Q: What does BLYP give for Ti6VMoC4 (space group R3m)?
A: The density of electronic states g(E) within roughly 0.4 eV on either side of the Fermi level is 0.788 states/eV per atom.

Q: What does optPBE-vdW give for the (100) surface of Cd4ZnSeTe4 (space group #119) (9.0 Å thick film)?
A: The electron affinity is 4.19 eV.

Q: What does DFT-HSE06 give for Cs2AuMnBr6 (space group #139)?
A: The calculated bandgap is 1.07 eV.

Q: What does DFT (LDA) give for BeZn2Te3 (space group #44) (remark: doubtful: it includes the strain energy of another functional's geometry)?
A: The formation energy per atom is -0.36 eV atom⁻¹.

Q: What does BEEF-vdW give for neutral H_i in Tl2InBiBr6 (space group #146) (simulation box of 30 atoms)?
A: The calculated largest gap near EF is 0.714 eV and the calculated gap between the highest occupied and lowest unoccupied levels is 0.320 eV.

Q: What does vdW-DF-C09 give for the (110) surface of Ag4Cu (space group #87) (13.4 Å thick film)?
A: The density of electronic states g(E) within roughly 0.2 eV on either side of the Fermi level is 0.279 states/eV per atom.

Q: What does DFT-r2SCAN give for HfZr5AlAs2 (space group Amm2)?
A: The crystal density is 7.400 g/cm³, the mean distance to the closest neighbouring atom is 2.800 Å, the unit-cell parameter a is 3.883 Å, the unit-cell edge length b is 12.72 Å, the c-axis length is 7.370 Å and the mean nearest-neighbour (NN) distance of zirconium for a coordination number of 11 is 3.075 Å.

Task: estimate the r2SCAN+D3(BJ)-ATM result for a neutral Ar interstitial in KMg2Cd2As3 (space group R-3m) (32-atom cell, from the pure elements).
Answer: formation energy 2.30 eV

Q: What does sX-LDA give for K4AgCl5 (space group I4)?
A: The calculated bandgap is 4.51 eV.

Q: What does PET-OMat-S+D3(BJ) (machine-learned potential) give for neutral Mg_Ca in Rb2CaMgSb2 (space group #115) (24-atom host supercell, chemical potentials taken from the elemental phases)?
A: The formation energy is 0.76 eV.

Task: estimate the DFT-r2SCAN result for TaTiCo5Ru (space group #25).
Answer: crystal density 10.81 g/cm³, mean distance to the closest neighbouring atom 2.477 Å, unit-cell parameter a 4.115 Å, unit-cell edge length b 5.168 Å, c-axis length 4.513 Å and mean nearest-neighbour (NN) distance of cobalt for a coordination number of 12 2.562 Å

Q: What does DFT-HSE06 give for Tl5HgNb2S8 (space group #5) (closely spaced dopants) (remark: doubtful: it includes the strain energy of another functional's geometry)?
A: The pair interaction energy E_int (negative values indicate attraction) is -0.898 eV.